With PET-OMat-S+D3(BJ) (machine-learned potential), we obtain for Al₂InTe₃ (C2/m) a formation energy of -0.3 eV per atom.
Calculations on S₃Se₃Sn₂Ti (R3) with r2SCAN+D3(BJ) yield a formation energy of -0.8 eV per atom.
With HSE06, we obtain for HfN (P63/mmc) (remark: doubtful: it includes the strain energy of another functional's geometry) a formation energy of -1.9 eV per atom. In experiments on HfN (Fm-3m), the formation enthalpy is -369.3 kJ/mol, or -1.914 eV/atom (298 K).
With r²SCAN, we obtain for AsGa₃PSb (C222) a formation energy of -0.4 eV per atom.
Calculations on B₄Ca₂Pt₂Rh₃ (Fmmm) with HSE06 yield a formation energy of -0.7 eV per atom.
Calculations on AuNaTe (F4̄3m) with GGA-PBEsol yield a formation energy of -0.3 eV per atom.
With GGA-PBEsol, we obtain for BaMgAs2 (P-6m2) a formation energy of -0.7 eV per atom.
With mBEEF, we obtain for Pb₃Se₂Sn₃Te₄ (C2/m) (remark: doubtful: it includes the strain energy of another functional's geometry) a formation energy of -0.3 eV per atom.
Calculations on Hf₃SSe₅ (P3m1) with LDA (remark: doubtful: it includes the strain energy of another functional's geometry) yield a formation energy of -1.4 eV per atom.
With HSE06, we obtain for Al₄CoCu (R3̄m) a formation energy of -0.2 eV per atom.
With r²SCAN, we obtain for KLiRbTe₄V (I4̄) a formation energy of -0.8 eV per atom.
Calculations on AuLuSi (P6₃/mmc) with LDA (remark: doubtful: it includes the strain energy of another functional's geometry) yield a formation energy of -0.8 eV per atom.
With GGA-PBEsol, we obtain for S₄SiZn₂ (Fd3̄m) a formation energy of -0.6 eV per atom.
With GGA-PBEsol, we obtain for PbTaTi₂ (P4/mmm) a formation energy of -0.1 eV per atom.
With LDA, we obtain for Cd₂Cs₂K₂SeTe₃ (C2) (remark: doubtful: it includes the strain energy of another functional's geometry) a formation energy of -0.7 eV per atom.
Calculations on CuMgNaSe₄Sn (I4̄) with GGA-PBEsol yield a formation energy of -0.6 eV per atom.
Calculations on ordered ZnTe₀.₂₅Se₀.₇₅ (P4̄3m) with PET-MAD-S 1.6 (machine-learned potential) yield a formation energy of -0.8 eV per atom.
With r2SCAN+SOC, we obtain for chalcopyrite ZnSiP2 (I-42d) a formation energy of -0.4 eV per atom. Experiment gives it a formation enthalpy of -123.9 kJ/mol.
With vdW-DF-cx, we obtain for C₂NRuW₂ (Amm2) (remark: doubtful: it includes the strain energy of another functional's geometry) a formation energy of -0.1 eV per atom.
With SevenNet-0+D3(BJ) (machine-learned potential), we obtain for Cd3HgBe2Te6 (P3m1) a formation energy of -0.2 eV per atom.
Calculations on PtIr3Ge2Si2 (Amm2) with BLYP (remark: doubtful: it includes the strain energy of another functional's geometry) yield a formation energy of -0.1 eV per atom.
With TM, we obtain for CeScSi (I4/mmm) (remark: doubtful: it includes the strain energy of another functional's geometry) a formation energy of -0.6 eV per atom.
Calculations on BCuPt₂ (P3̄m1) with HSE06 yield a formation energy of -0.2 eV per atom.
With GGA-PBEsol, we obtain for AuGa₂La₃ (P4/mmm) a formation energy of -0.6 eV per atom.
With LDA, we obtain for GeRb₂Te₄Zn (I4̄2m) (remark: doubtful: it includes the strain energy of another functional's geometry) a formation energy of -0.5 eV per atom.
Calculations on As₂Ga₅P₂Sb (I4̄m2) with LDA yield a formation energy of -0.3 eV per atom.
With PBEsol+D3(BJ), we obtain for AgAlF6 (R-3) (remark: doubtful: it includes the strain energy of another functional's geometry) a formation energy of -2.1 eV per atom.
Calculations on BeCd₃Se₄ (I4̄2m) with LDA (remark: doubtful: it includes the strain energy of another functional's geometry) yield a formation energy of -0.6 eV per atom.
With GGA-PBEsol, we obtain for CaIn₃ (Pm3̄m) a formation energy of -0.4 eV per atom.
Calculations on CaPd₂Zr (P4/mmm) with HSE06 yield a formation energy of -0.8 eV per atom.
Calculations on InRu₂W (P4/mmm) with PET-OMat-S (machine-learned potential) yield a formation energy of 0.0 eV per atom.
Calculations on Ba4P2S (Cmce) with HSE06 yield a formation energy of -1.3 eV per atom.